[SevenNet-0 (machine-learned potential)] tetragonal HfO2(100) surface, film thickness 8.9 Å: E_surf = 1.36 J/m^2
[AM05] HfMoN2(11-20) surface [P-6m2], film thickness 8.8 Å (remark: doubtful: it includes the strain energy of another functional's geometry): E_surf = 2.30 J/m^2
[DFT-PBE] O2Zr(100) surface [P4_2/nmc], film thickness 7.2 Å (remark: doubtful: it includes the strain energy of another functional's geometry): E_surf = 0.90 J/m^2 [experiment: O2Zr (tetragonal, P42/nmc): mean surface energy = 0.9 J/m² (nanostructure, surface enthalpy, nanocrystalline samples, area from XRD crystallite size, oxide melt solution calorimetry)]
[DFT (LDA)] Pb2SSe(110) surface [P4/mmm], film thickness 6.0 Å: E_surf = 0.26 J/m^2
[PET-OMat-S (machine-learned potential)] Al3Pt2(0001) surface [P-3m1], film thickness 5.2 Å: E_surf = 1.28 J/m^2
[DFT-PBE] MnTa(100) surface [Cmmm], film thickness 11.1 Å: E_surf = 2.27 J/m^2
[DFT-PBE] C54 Si2Ti(001) surface [Fddd], film thickness 6.4 Å: E_surf = 1.92 J/m^2
[rigid-ion Morse (force field)] GeO4Sn(100) surface [P-42_1m], film thickness 4.6 Å: E_surf = 1.91 J/m^2
[DFT-PBEsol] GeO6Te2(010) surface [P2_1/c], film thickness 10.3 Å: E_surf = 0.79 J/m^2
[PET-MAD-S 1.6 (machine-learned potential)] S3Se2Zn5(11-20) surface [R3m], film thickness 5.8 Å: E_surf = 0.50 J/m^2
[EAM (force field)] NiPd(100) surface [Pmmn], film thickness 6.7 Å: E_surf = 1.81 J/m^2
[DFT (r2SCAN)] Al2CoRh(110) surface [P4/mmm], film thickness 8.3 Å (remark: doubtful: it includes the strain energy of another functional's geometry): E_surf = 2.18 J/m^2